DFT results

rev-vdW-DF2//r2SCAN+rVV10 run on bare Pt(111), reaction HfCp2Cl2 → Hf(C5H5)2Cl* + Cl* (HfCp2Cl2 = dichlorobis(cyclopentadienyl)hafnium), 1.07 nm² cell (remark: r2SCAN+rVV10 missed its lab check on barriers; its electronic state is in doubt; the saddle covers only part of the step; the saddle may be that of another motion) finished: saddle-point energy relative to the isolated reactants = -0.90 eV
rev-vdW-DF2 run on dissociation of adsorbed CHNH into HCN* and H* on Si-terminated t-MoSi2(112) (tetragonal) finished: N-H bond length in the transition state (breaking bond) = 1.50 Å, absolute value of the transition-state imaginary frequency, frozen slab = 1249 cm^-1, net adsorbate charge at the transition state from Bader analysis = -1.42 e, ZPE correction to Ea,fwd = -0.17 eV
transition-state theory on r2SCAN-D4//PBE0-D3(BJ) run on gas-phase reaction WCp2H2 + NH3 → WCp2H(NH2) + H2 (remark: not checked against measurements; the barrier from the reactants' complex may be much higher) finished: lg(k′/s⁻¹) at 200 °C and 100 Pa coreactant partial pressure, pseudo-first-order = -22.7, lg(k′/s⁻¹) at 300 °C and 100 Pa coreactant partial pressure, pseudo-first-order = -18.2, lg(k′/s⁻¹) at 400 °C and 100 Pa coreactant partial pressure, pseudo-first-order = -15.0
RPBE ΔSCF on r2SCAN+rVV10 geometries run on TiN(111), with a full layer of O in the places of the next N, and H on one O in three, F atom (in F2N; bonded to N, and to Ti of the surface) of reacted NF3 (split into F2N (on Ti) and F (on Ti)), coverage 1.08 per nm² (remark: not checked against measurements; an idealized termination; other products may be lower) finished: ΔEB(F 1s) relative to N-bonded F in NF3 gas with the surface's pre-adsorption work function added = -5.69 eV
ωB97M-V//ωB97X-D3(BJ) run on gaseous SnMe3(NMe2), name: (dimethylamido)trimethyltin (remark: not checked against measurements; the ion is at best metastable) finished: adiabatic electron affinity (AEA) = -0.49 eV, anion VDE = 0.99 eV
r2SCAN meta-GGA run on [1-100] symmetric tilt grain boundary with (33-65) boundary plane in hcp Ru (remark: not checked against measurements; the work of separation may be too high; may not be converged) finished: work of separation = 5.13 J/m²
r2SCAN-D4/SMD//B3LYP-D4 run on aqueous reaction of HF with SiF3–N(SiH3)2 (a molecular model of silicon nitride) to cleave the Si–N linkage, extra explicit waters: 3, etchant: 1 M, mechanism: associative (remark: this method missed its lab check) finished: Gibbs energy change ΔG for forming the prereaction complex from the separated reactants at 25 °C = 30.2 kJ/mol, free energy of activation from the separated reactants to the first transition state at 25 °C (Si–F bond formation with 2 hydrogen transfers) = 30.6 kJ/mol, relative Gibbs energy of intermediate 1 (adduct, 25 °C, separated reactants = 0) = -4.1 kJ/mol, ΔG(separated reactants → TS2) at 25 °C (H transfer) = 14.9 kJ/mol, G(INT2, adduct) − G(separated reactants) at 25 °C = 0.5 kJ/mol, ΔG(isolated reactants → TS3) at 25 °C with the Si-O bond forming in TS3 = 15.5 kJ/mol
HSE06 on r2SCAN+rVV10 geometries run on Br-substituted 2H-MoS2 (P63/mmc, 6.25% of the S sublattice, 2.3×10²¹ dopants/cm³), ordered uncharged dopants in a bulk layered crystal, r2SCAN+rVV10-optimized lattice of the undoped material, spin-orbit effects ignored (remark: not checked against measurements) finished: energy of the conduction valley at K relative to the band edge (undoped host) = 0.002 eV
B2GP-PLYP-D3(BJ)//ωB97X-D3(BJ) run on gas-phase dissociative electron attachment e⁻ + SiMeBr3 → SiMeBr2⁻ + Br (remark: not checked against measurements) finished: thermochemical reaction threshold ΔE(0 K) = 1.58 eV
r2SCAN meta-GGA run on an extra K atom in amorphous TaN, relaxed from the largest voids, mean over sites (remark: a learned potential made the glass) finished: net Bader charge on K at the saddle point of the lowest-barrier jump = 0.64 e, Bader volume of K at the transition state of the easiest hop = 13.4 Å³, atomic magnetic moment of K at the saddle of the minimum-barrier hop = 0.0 Bohr magnetons, minimum K–neighbour separation at the saddle point of the most facile hop = 2.32 Å
rev-vdW-DF2 run on solid W(C2HF2N)(CO)5 (C2HF2N has SMILES [C-]#[N+]C(F)F), molecular crystal, space group P-1, 2 formula units per primitive cell, hypothetical packing copied from the Cr analogue (remark: this method missed its lab check on differences between like compounds; probably too high, as the crystal has no thermal expansion or disorder; a very soft mode may overstate the entropy and pressure) finished: Δ_subS at 298 K and 1 bar = 268 J/(mol K)
LC-ωPBE-D3(BJ)/SMD//B3LYP-D4 run on the aqueous cleavage of the Ga-O bond of GaF2(H2O)-OGa(OH)2(H2O) (a cluster model of Ga2O3) by acid hydrolysis with H3O⁺, 3 further explicit waters, etchant at 1 mol/L, hydrolysis (remark: this method missed its lab check; includes the metal's uptake of water; the metal may hold too few waters; forms with a further bridge, which can be much lower, were left out) finished: Gibbs energy change ΔG for forming the prereaction complex from the separated reactants at 25 °C = -14.9 kJ/mol, ΔG(separated reactants → TS) at 25 °C for Ga–O rupture = 21.8 kJ/mol, ΔG(separated reactants → product complex) at 25 °C = 5.4 kJ/mol
RPBE//rev-vdW-DF2 run on conversion of adsorbed Al(CH3)2ClF and adsorbed TaF4 into adsorbed Ta(CH3)F4 and adsorbed Al(CH3)ClF on Al-terminated Al3Ta(110) (remark: this method puts whole depositions too far uphill) finished: energy change of the surface reaction, each species adsorbed on its own = 0.29 eV
ωB97X-D3(BJ) run on gaseous Au(PH3)⁻, singlet, anion of: (phosphine)gold finished: Au–P separation = 3.058 Å
r2SCAN meta-GGA run on alpha-Al2O3, (H_{i} + Hf_{Al}) complex, charge -2, C1 symmetry, local vibrational mode: the 3rd highest of 3, a bend or wag of H across its bonds to Al and Hf finished: fraction of the mode's kinetic energy localized on the defect's H atom = 0.92, kinetic energy fraction of the mode localized on an O atom near the defect = 0.03, polar angle θ of the displacement relative to c (defect H) = 49 °
a collision-limit estimate on ωB97M-V//PBE0-D3(BJ) run on gas-phase reaction TaCl4I → TaCl4 + I (remark: not checked against measurements; unsure, as CCSD(T) disagrees) finished: upper bound on log10(k∞/s⁻¹) at 200 °C = -3.0, upper bound on log10(k∞/s⁻¹) at 300 °C = 0.4, upper bound on log10(k∞/s⁻¹) at 400 °C = 2.8